The initial uptake of tetraisopropoxohafnium with no inhibitor on amorphous WO3 with 4.1 OH per nm² (a model of tungsten's native oxide) versus amorphous SiO2 with 4.1 OH per nm² (precursor at 10 Pa) was studied in transition-state theory on HSE06-D3(BJ)//r2SCAN+rVV10 (no better than guessing on published processes) (remark: r2SCAN+rVV10 missed its lab check on sticking probabilities; first steps on ideal surfaces, not a film's selectivity; one patch of a glass that a learned potential made; the slab has a lower form; this approach missed its lab check on selectivity; uptake on oxidised W may be too high), where its log10 of the uptake rate on oxidised W over that on SiO2 (150 °C) equals 0.0, its log10 of the uptake rate on oxidised W over that on SiO2 (250 °C) equals 0.0 and its log10 of the uptake rate on oxidised W over that on SiO2 (350 °C) equals 0.0.